Computed values

Q: What does rev-vdW-DF2 give for TlSiTe3 (space group C2/m, #12)?
A: The density of states within about 0.2 eV of the Fermi level is 0.554 states/eV per atom.

Task: estimate the PBEsol+SOC result for AlCo3 (space group Pm-3m).
Answer: density of states within about 0.2 eV of the Fermi level 1.591 states/eV per atom, largest spin moment on one atom 1.288 μB and largest orbital moment on one atom, in size 0.097 μB

Task: estimate the vdW-DF result for Ti2CuAl intermetallic (space group P2_1/m, #11) (uniaxially strained by +2.4% along [100]).
Answer: density of states within about 0.2 eV of the Fermi level 0.780 states/eV per atom

Q: What does LDA give for PbZnTe2 (space group P4/mmm)?
A: The density of states within about 0.2 eV of the Fermi level is 0.422 states/eV per atom.

Q: What does r2SCAN give for manganese iridium phosphide (MnIrP) (space group P-62m, #189)?
A: The density of states within about 0.2 eV of the Fermi level is 0.538 states/eV per atom, the spin polarisation near the Fermi level is -14.42 %, the shear modulus (Hill average) is 42.92 GPa, the Young's modulus (Hill average) is 118.6 GPa, the elastic constant C11 is 314.1 GPa and the elastic constant C12 is 169.4 GPa.

Q: What does LDA give for AgSbTe2 (space group Amm2, #38)?
A: The density of states within about 0.2 eV of the Fermi level is 0.432 states/eV per atom and the mean Fermi velocity is 6.589 10⁵ m/s.

Task: estimate the HSE06 result for Nb5MnIr4 intermetallic (space group P4/mmm, #123).
Answer: density of states within about 0.2 eV of the Fermi level 0.505 states/eV per atom

Q: What does OFR2 give for silver gold indium antimonide (Ag2Au6InSb) (space group C2, #5)?
A: The density of states within about 0.2 eV of the Fermi level is 0.265 states/eV per atom.

Task: estimate the AM05 result for scandium copper silicide (ScCu2Si2) (space group I4/mmm, #139) (pressure: 16 GPa).
Answer: density of states within about 0.2 eV of the Fermi level 0.224 states/eV per atom

Task: estimate the PBEsol result for AlGaNSb (space group P3m1, #156).
Answer: density of states within about 0.2 eV of the Fermi level 0.231 states/eV per atom

Q: What does optPBE-vdW give for Fe7Co2 intermetallic (space group P-3m1, #164) (+1% (0001) biaxial strain)?
A: The density of states within about 0.2 eV of the Fermi level is 0.536 states/eV per atom, the spin polarisation near the Fermi level is -10.70 %, the largest spin moment on one atom is 2.614 μB, the energy relative to the unstrained cell is 2.498 meV/atom and the mean in-plane stress, positive in tension is 3.646 GPa.

Q: What does optPBE-vdW give for NiAu2Sn4 intermetallic (space group R-3m, #166)?
A: The density of states within about 0.2 eV of the Fermi level is 0.456 states/eV per atom.

Q: What does r2SCAN give for rock-salt NbC?
A: The density of states within about 0.2 eV of the Fermi level is 0.360 states/eV per atom, the mean Fermi velocity is 8.285 10⁵ m/s, the shear modulus (Hill average) is 206.8 GPa, the Young's modulus (Hill average) is 507.8 GPa, the elastic constant C11 is 659.7 GPa and the elastic constant C12 is 136.7 GPa.
Measurements on NbC (Fm-3m) find a shear modulus of 188 GPa (B1, 300 K), a Young's modulus of 580 GPa, a C11 of 620 GPa (rock salt, single crystal) and a C12 of 200 GPa (rock salt, single crystal).

Task: estimate the TASK result for Mg4Sn3 intermetallic (space group Immm, #71) (+1.8% shear deformation between [100] and [010]).
Answer: density of states within about 0.2 eV of the Fermi level 0.320 states/eV per atom

Q: What does r²SCAN+rVV10 give for zirconium tin telluride (ZrSnTe4) (space group Imm2, #44)?
A: The density of states within about 0.2 eV of the Fermi level is 0.300 states/eV per atom.

Q: What does PBEsol give for nickel silver tin antimonide (Ni4AgSn2Sb) (space group I4/mmm, #139) (at the lattice parameters of Ni4InSn2Sb)?
A: The density of states within about 0.2 eV of the Fermi level is 0.695 states/eV per atom.

Task: estimate the PBEsol result for Ca2CrO4 (space group I4/mmm) (+4.5% shear strain between [110] and [001]).
Answer: density of states within about 0.2 eV of the Fermi level 0.324 states/eV per atom, spin polarisation near the Fermi level 85.36 %, largest spin moment on one atom 1.616 μB, energy relative to the unstrained cell 6.260 meV/atom and shear stress 3.899 GPa

Task: estimate the r²SCAN+rVV10 result for vanadium iron gallium carbide (VFeGaC) (space group P6_3mc, #186).
Answer: density of states within about 0.2 eV of the Fermi level 0.350 states/eV per atom, spin polarisation near the Fermi level -67.07 % and largest spin moment on one atom 1.961 μB

Task: estimate the BLYP result for PtCuAl6 intermetallic (space group P4/mmm, #123) (pressure: 6 GPa).
Answer: density of states within about 0.2 eV of the Fermi level 0.345 states/eV per atom

Task: estimate the r2SCAN result for ScZr2Rh4Zn intermetallic (space group R-3m, #166).
Answer: density of states within about 0.2 eV of the Fermi level 0.590 states/eV per atom

Q: What does WC give for MnAgGa2 (space group P4/mmm)?
A: The density of states within about 0.2 eV of the Fermi level is 0.416 states/eV per atom, the mean Fermi velocity is 4.314 10⁵ m/s, the spin polarisation near the Fermi level is 3.95 %, the largest spin moment on one atom is 2.131 μB, the magnetocrystalline anisotropy (positive for an easy axis) is 0.073 meV/atom and the magnetocrystalline anisotropy per volume (positive for an easy axis) is 0.798 MJ/m³.

Q: What does r2SCAN give for Mn5Ir (space group Amm2) (on the lattice of Mn5Ni)?
A: The density of states within about 0.2 eV of the Fermi level is 1.015 states/eV per atom.

Q: What does SCAN give for Y2Zr6SO (space group Fm-3m)?
A: The density of states within about 0.2 eV of the Fermi level is 0.619 states/eV per atom.

Task: estimate the v2-sregTM result for Ir3Te4 (space group R-3m) (-1.6% biaxial strain in the (11-20) plane).
Answer: density of states within about 0.2 eV of the Fermi level 0.869 states/eV per atom